Crystal, Method, Remark, VBM of the film relative to the substrate [eV], CBM of the film relative to the substrate [eV]
R-3m NaYS2 (10-14)/Fm-3m LiBr (100) heterostructure, r2SCAN+rVV10 with HSE06 band edges, -, 0.82, -2.13
"I-42d MgGeP2 (100)/F-43m AlP (100) heterostructure, fit 2", r2SCAN+rVV10, not checked against measurements, 0.18, -0.01
Fm-3m NaCl (100)/P3121 Te (10-10) heterostructure, r2SCAN+rVV10 with HSE06 band edges, -, -2.91, 3.36
I-42d MgSiAs2 (001)/C2/m AlNbO4 (001) heterostructure, r2SCAN+rVV10 with HSE06 band edges, -, 3.43, 0.07